Relaxed structures from a DFT study of In at the coincidence interface of Rh(111) with Al-terminated α-Al2O3(0001)

They can include metastable forms and reference structures, such as a clean host or a free molecule. Learned potentials proposed many of the starting structures, and made any amorphous part.

A periodic cell (Al32InO48Rh83), relaxed in r2SCAN with the first 28 atoms held:
164
Lattice="8.0621 4.6547 0 -8.0621 4.6547 0 0 0 24.9" pbc="T T T"
O 1.308 0.843 20.363
O 2.65 3.04 20.363
O 0.077 3.103 20.363
O -2.723 3.17 20.363
O 5.339 3.17 20.363
O -3.954 5.43 20.363
O -1.381 5.367 20.363
O 4.108 5.43 20.363
O 6.681 5.367 20.363
O 1.308 5.498 20.363
O 2.65 7.694 20.363
O 0.077 7.758 20.363
Al -1.342 2.329 20.955
Al -5.374 4.656 20.955
Al 2.689 4.656 20.955
Al -1.342 6.983 20.955
Rh 0.012 1.549 23.277
Rh 2.687 1.564 23.277
Rh -4.019 3.876 23.277
Rh -1.344 3.892 23.277
Rh 1.336 3.872 23.277
Rh 4.043 3.876 23.277
Rh 6.718 3.892 23.277
Rh -2.695 6.2 23.277
Rh 0.012 6.203 23.277
Rh 2.687 6.219 23.277
Rh 5.367 6.2 23.277
Rh 1.336 8.527 23.277
Rh -1.337 0.785 0.535
Rh -5.369 3.112 0.536
Rh -2.673 3.091 0.533
Rh -0.008 3.095 0.536
Rh 2.694 3.113 0.536
Rh -6.705 5.419 0.536
Rh -4.038 5.422 0.536
Rh -1.338 5.439 0.536
Rh 1.358 5.419 0.536
Rh 4.024 5.423 0.533
Rh -2.673 7.747 0.536
Rh -0.007 7.75 0.536
Rh -4.021 2.321 2.703
Rh -1.335 2.321 2.719
Rh 1.353 2.323 2.697
Rh -8.053 4.649 2.705
Rh -5.367 4.649 2.717
Rh -2.679 4.65 2.699
Rh 0.01 4.649 2.701
Rh 2.696 4.649 2.72
Rh 5.384 4.65 2.699
Rh -4.022 6.976 2.701
Rh -1.335 6.975 2.717
Rh 1.352 6.976 2.697
Rh 0.015 1.54 4.903
Rh -4.018 3.87 4.9
Rh -1.332 3.87 4.901
Rh 1.354 3.869 4.909
Rh 4.043 3.87 4.901
Rh -5.362 6.198 4.905
Rh -2.675 6.199 4.909
Rh 0.013 6.196 4.906
Rh 2.699 6.198 4.901
Rh 5.387 6.198 4.909
Rh -1.328 8.525 4.903
Rh 1.359 8.523 4.912
Rh -2.674 3.095 7.099
Rh 0.029 3.103 7.08
Rh 2.711 3.094 7.107
Rh -6.704 5.423 7.109
Rh -4.02 5.415 7.108
Rh -1.325 5.415 7.107
Rh 1.363 5.425 7.109
Rh 4.042 5.42 7.099
Rh 6.737 5.418 7.097
Rh -2.674 7.728 7.08
Rh 0.009 7.747 7.109
Rh 2.691 7.754 7.088
Rh -1.314 2.323 9.231
Rh 5.392 4.627 9.222
Rh 1.36 2.318 9.262
Rh -5.358 4.64 9.285
Rh -2.672 4.639 9.271
Rh 0.02 4.639 9.303
Rh 2.705 4.646 9.285
Rh -4.01 6.968 9.303
Rh -1.329 6.968 9.275
Rh 1.362 6.972 9.272
Rh 4.033 6.979 9.267
Rh 0.016 9.298 9.308
Rh -1.354 8.444 11.449
Rh 0.07 1.597 11.45
Rh 1.418 3.826 11.465
Rh -4.002 3.92 11.497
Rh -1.357 3.881 11.455
Rh 4.023 3.881 11.453
In 5.462 6.146 11.521
Rh -5.406 6.153 11.478
Rh -2.611 6.158 11.464
Rh 2.66 6.156 11.494
Rh 0.03 6.253 11.478
Rh 1.435 8.475 11.468
Al -0.003 4.655 13.434
Al -4.031 6.98 13.433
Al 0.007 9.304 13.402
Al -4.105 2.369 13.61
O 2.562 1.533 13.827
O 0.016 1.657 13.829
O 1.415 3.782 13.83
O -1.465 3.852 13.829
O 6.6 3.871 13.828
O -4.001 4.047 13.825
O 4.06 3.994 13.827
O -2.602 6.128 13.831
O 2.523 6.15 13.822
O 0.021 6.325 13.827
O 1.43 8.444 13.828
O 5.405 6.149 13.874
Al -1.35 2.333 14.809
Al 2.674 4.637 14.803
Al -5.389 4.676 14.806
Al -1.35 6.998 14.797
Al 1.33 2.327 15.056
Al -2.684 4.674 15.065
Al 5.368 4.659 15.067
Al 1.321 6.978 15.063
O -1.347 0.881 15.998
O -2.617 3.063 15.989
O -0.095 3.06 15.992
O -5.36 3.189 15.958
O 2.684 3.199 15.991
O -6.641 5.379 15.992
O -4.125 5.392 15.995
O 1.417 5.375 15.991
O 3.931 5.392 15.985
O -1.34 5.538 15.992
O -2.611 7.71 15.989
O -0.093 7.719 15.99
Al -0.005 0.004 16.923
Al -4.034 2.33 16.932
Al 4.028 2.334 16.925
Al -0.006 4.657 16.925
Al -1.344 2.328 17.405
Al -5.374 4.666 17.406
Al 2.68 4.657 17.402
Al -1.346 6.984 17.401
O 0.019 1.446 18.193
O 2.769 1.628 18.195
O -4.016 3.774 18.191
O 4.048 3.777 18.19
O 1.238 3.917 18.193
O -1.264 3.951 18.191
O 6.801 3.951 18.192
O 0.018 6.102 18.192
O -2.792 6.246 18.191
O 5.269 6.246 18.192
O 2.768 6.28 18.19
O 1.243 8.57 18.185
Al 1.344 2.33 19.248
Al -2.687 4.657 19.247
Al 5.375 4.656 19.247
Al 1.343 6.984 19.246
Al 0.001 0.001 19.498
Al -4.031 2.329 19.501
Al 4.032 2.329 19.499
Al 0.001 4.656 19.499

A slab (Al32InO48Rh83), relaxed in r2SCAN with the first 28 atoms held:
164
Lattice="8.0621 4.6547 0 -8.0621 4.6547 0 0 0 35.74" pbc="T T F"
O 1.308 0.843 13.251
O 2.65 3.039 13.251
O 0.077 3.103 13.251
O -2.723 3.17 13.251
O 5.34 3.17 13.251
O -3.954 5.43 13.251
O -1.381 5.367 13.251
O 4.108 5.43 13.251
O 6.681 5.367 13.251
O 1.308 5.497 13.251
O 2.65 7.694 13.251
O 0.077 7.757 13.251
Al -1.342 2.328 13.843
Al -5.373 4.655 13.843
Al 2.689 4.655 13.843
Al -1.342 6.983 13.843
Rh 0.012 1.548 16.164
Rh 2.687 1.564 16.164
Rh -4.019 3.876 16.164
Rh -1.344 3.891 16.164
Rh 1.336 3.872 16.164
Rh 4.043 3.876 16.164
Rh 6.718 3.891 16.164
Rh -2.695 6.199 16.164
Rh 0.012 6.203 16.164
Rh 2.687 6.219 16.164
Rh 5.367 6.199 16.164
Rh 1.336 8.527 16.164
Al 0.001 0.001 6.5
Al -4.03 2.328 6.5
Al 4.032 2.328 6.499
Al 0.001 4.656 6.5
O 2.576 1.531 6.707
O 0.039 1.661 6.707
O 1.419 3.793 6.707
O -1.455 3.859 6.707
O 6.607 3.859 6.707
O -3.992 3.988 6.707
O 4.07 3.988 6.707
O -2.612 6.12 6.707
O 5.451 6.12 6.707
O 2.576 6.186 6.707
O 0.039 6.315 6.707
O 1.42 8.447 6.707
Al -1.343 2.328 7.623
Al -5.373 4.655 7.623
Al 2.689 4.655 7.622
Al -1.342 6.983 7.623
Al 1.345 2.328 7.876
Al -2.686 4.655 7.876
Al 5.376 4.655 7.876
Al 1.345 6.983 7.876
O -1.342 0.876 8.884
O -2.6 3.054 8.884
O -0.085 3.055 8.884
O -5.373 3.203 8.884
O 2.689 3.203 8.884
O -6.631 5.381 8.884
O -4.116 5.382 8.884
O 1.431 5.381 8.884
O 3.946 5.382 8.884
O -1.342 5.531 8.884
O -2.6 7.708 8.884
O -0.085 7.709 8.884
Al 0.001 0.001 9.773
Al -4.03 2.328 9.773
Al 4.032 2.328 9.773
Al 0.001 4.655 9.773
Al -1.343 2.328 10.22
Al -5.373 4.655 10.22
Al 2.689 4.655 10.219
Al -1.342 6.983 10.22
O 0.011 1.448 11.09
O 2.774 1.613 11.09
O -4.02 3.776 11.09
O 4.042 3.776 11.09
O -1.257 3.94 11.09
O 1.25 3.923 11.09
O 6.805 3.94 11.09
O 0.011 6.103 11.09
O -2.781 6.251 11.09
O 2.774 6.268 11.09
O 5.281 6.251 11.09
O 1.25 8.578 11.09
Al 1.345 2.328 12.083
Al -2.686 4.655 12.083
Al 5.376 4.656 12.083
Al 1.345 6.983 12.083
Al 0.001 0.001 12.347
Al -4.03 2.328 12.347
Al 4.033 2.328 12.347
Al 0.001 4.655 12.347
Rh -1.344 0.789 18.323
Rh -5.374 3.115 18.326
Rh -2.678 3.094 18.323
Rh -0.014 3.097 18.325
Rh 2.687 3.116 18.326
Rh -6.709 5.422 18.326
Rh -4.043 5.425 18.326
Rh -1.344 5.443 18.326
Rh 1.353 5.422 18.326
Rh 4.018 5.425 18.322
Rh -2.678 7.75 18.326
Rh -0.012 7.752 18.326
Rh -1.347 2.325 20.515
Rh 1.341 2.326 20.495
Rh 4.029 2.327 20.496
Rh -5.375 4.653 20.513
Rh -2.689 4.656 20.498
Rh -0.002 4.653 20.496
Rh 2.684 4.653 20.516
Rh 5.373 4.656 20.497
Rh -1.345 6.982 20.513
Rh 1.343 6.98 20.495
Rh 4.031 6.98 20.498
Rh 0 9.307 20.499
Rh -0.003 1.549 22.705
Rh 2.686 1.551 22.703
Rh -4.03 3.878 22.705
Rh -1.347 3.878 22.705
Rh 1.338 3.876 22.712
Rh 4.029 3.88 22.706
Rh 6.718 3.88 22.705
Rh -2.689 6.21 22.712
Rh -0.001 6.205 22.703
Rh 2.687 6.204 22.706
Rh 5.373 6.205 22.715
Rh 1.346 8.53 22.712
Rh 1.338 0.78 24.909
Rh -2.689 3.101 24.92
Rh 0.004 3.106 24.896
Rh 2.693 3.103 24.91
Rh -4.037 5.423 24.91
Rh -1.342 5.423 24.909
Rh 1.346 5.435 24.91
Rh 4.03 5.43 24.92
Rh 6.716 5.43 24.92
Rh -2.689 7.749 24.898
Rh -0.01 7.756 24.91
Rh 2.679 7.761 24.898
Rh -1.36 2.318 27.111
Rh 1.336 2.331 27.076
Rh -5.381 4.648 27.083
Rh -2.69 4.649 27.093
Rh 0 4.646 27.077
Rh 2.688 4.655 27.099
Rh 5.372 4.668 27.106
Rh 8.056 4.655 27.093
Rh -4.027 6.98 27.078
Rh -1.352 6.979 27.083
Rh 1.344 6.986 27.077
Rh 4.041 6.973 27.106
Rh 0.033 1.54 29.246
Rh 2.683 1.549 29.243
Rh 3.999 3.848 29.247
Rh -4.048 3.915 29.245
Rh -1.337 3.913 29.246
Rh 1.331 3.872 29.239
Rh -2.692 6.212 29.239
Rh -0.004 6.203 29.243
Rh 2.644 6.194 29.246
Rh -1.32 8.501 29.245
Rh 1.347 8.526 29.239
In 5.369 6.203 29.713

A slab (Al32InO48Rh83), relaxed in r2SCAN with the first 28 atoms held:
164
Lattice="8.0621 4.6547 0 -8.0621 4.6547 0 0 0 35.74" pbc="T T F"
O 1.308 0.843 13.251
O 2.65 3.039 13.251
O 0.077 3.103 13.251
O -2.723 3.17 13.251
O 5.34 3.17 13.251
O -3.954 5.43 13.251
O -1.381 5.367 13.251
O 4.108 5.43 13.251
O 6.681 5.367 13.251
O 1.308 5.497 13.251
O 2.65 7.694 13.251
O 0.077 7.757 13.251
Al -1.342 2.328 13.843
Al -5.373 4.655 13.843
Al 2.689 4.655 13.843
Al -1.342 6.983 13.843
Rh 0.012 1.548 16.164
Rh 2.687 1.564 16.164
Rh -4.019 3.876 16.164
Rh -1.344 3.891 16.164
Rh 1.336 3.872 16.164
Rh 4.043 3.876 16.164
Rh 6.718 3.891 16.164
Rh -2.695 6.199 16.164
Rh 0.012 6.203 16.164
Rh 2.687 6.219 16.164
Rh 5.367 6.199 16.164
Rh 1.336 8.527 16.164
Al 0.001 0.001 6.5
Al -4.03 2.328 6.5
Al 4.032 2.328 6.5
Al 0.001 4.656 6.5
O 2.576 1.531 6.708
O 0.039 1.661 6.708
O 1.419 3.793 6.708
O -1.455 3.859 6.708
O 6.607 3.859 6.708
O -3.991 3.988 6.708
O 4.071 3.988 6.708
O -2.611 6.12 6.708
O 5.451 6.12 6.708
O 2.576 6.186 6.708
O 0.039 6.315 6.708
O 1.42 8.447 6.708
Al -1.342 2.328 7.623
Al -5.373 4.655 7.623
Al 2.689 4.655 7.623
Al -1.342 6.983 7.623
Al 1.345 2.328 7.877
Al -2.686 4.655 7.877
Al 5.376 4.655 7.877
Al 1.345 6.983 7.877
O -1.342 0.876 8.885
O -2.6 3.054 8.885
O -0.085 3.055 8.885
O -5.373 3.204 8.885
O 2.689 3.203 8.885
O -6.631 5.381 8.885
O -4.116 5.382 8.885
O 1.431 5.381 8.885
O 3.946 5.382 8.885
O -1.342 5.531 8.885
O -2.6 7.708 8.885
O -0.085 7.709 8.885
Al 0.001 0.001 9.773
Al -4.03 2.328 9.773
Al 4.032 2.328 9.773
Al 0.001 4.655 9.773
Al -1.342 2.328 10.22
Al -5.373 4.655 10.22
Al 2.689 4.655 10.22
Al -1.342 6.983 10.22
O 0.011 1.448 11.091
O 2.774 1.613 11.091
O -4.02 3.776 11.091
O 4.042 3.776 11.091
O -1.257 3.94 11.091
O 1.25 3.923 11.091
O 6.805 3.94 11.091
O 0.011 6.103 11.091
O -2.781 6.251 11.091
O 2.774 6.268 11.091
O 5.281 6.251 11.091
O 1.25 8.578 11.091
Al 1.345 2.328 12.083
Al -2.686 4.655 12.083
Al 5.376 4.656 12.083
Al 1.345 6.983 12.083
Al 0.001 0.001 12.348
Al -4.03 2.328 12.347
Al 4.033 2.328 12.348
Al 0.001 4.656 12.347
Rh -1.341 0.789 18.325
Rh -5.372 3.116 18.326
Rh -2.677 3.096 18.324
Rh -0.011 3.1 18.326
Rh 2.69 3.117 18.325
Rh -6.708 5.423 18.324
Rh -4.042 5.426 18.324
Rh -1.341 5.444 18.324
Rh 1.354 5.422 18.324
Rh 4.019 5.427 18.324
Rh -2.677 7.75 18.326
Rh -0.012 7.754 18.324
Rh 0.001 0.001 20.499
Rh -4.027 2.326 20.501
Rh -1.342 2.33 20.51
Rh 1.344 2.329 20.493
Rh 4.028 2.326 20.501
Rh -5.373 4.654 20.51
Rh -2.687 4.656 20.495
Rh 0.001 4.659 20.502
Rh 2.688 4.655 20.514
Rh 5.375 4.654 20.493
Rh -1.345 6.983 20.51
Rh 1.345 6.983 20.492
Rh -2.696 1.559 22.695
Rh 0.002 1.553 22.707
Rh 2.699 1.559 22.695
Rh -6.717 3.881 22.708
Rh -4.032 3.884 22.708
Rh -1.344 3.877 22.709
Rh 1.347 3.877 22.71
Rh 4.035 3.884 22.709
Rh 6.72 3.881 22.707
Rh -2.681 6.208 22.709
Rh 0.001 6.197 22.695
Rh 2.685 6.209 22.709
Rh -1.366 0.793 24.881
Rh 1.371 0.793 24.88
Rh -5.381 3.111 24.922
Rh -2.688 3.109 24.916
Rh 0.002 3.095 24.922
Rh 2.694 3.11 24.917
Rh 5.386 3.11 24.923
Rh -4.024 5.434 24.917
Rh -1.342 5.428 24.917
Rh 1.349 5.427 24.916
Rh 4.028 5.434 24.917
Rh 0.003 7.731 24.881
In 0.002 0.002 27.131
Rh -4.029 2.331 27.095
Rh 4.034 2.33 27.096
Rh -1.357 2.358 27.116
Rh 1.362 2.357 27.108
Rh -5.341 4.657 27.116
Rh -2.685 4.657 27.096
Rh 0.002 4.656 27.095
Rh 2.69 4.657 27.103
Rh 5.346 4.657 27.109
Rh -1.358 6.958 27.116
Rh 1.362 6.957 27.109
Rh -2.675 1.549 29.255
Rh 2.68 1.548 29.257
Rh 0.001 1.59 29.321
Rh -6.685 3.864 29.32
Rh -4.022 3.882 29.258
Rh -1.346 3.888 29.258
Rh 1.351 3.887 29.258
Rh 4.025 3.882 29.258
Rh 6.687 3.862 29.321
Rh -2.689 6.202 29.259
Rh 0.002 6.22 29.255
Rh 2.692 6.202 29.257
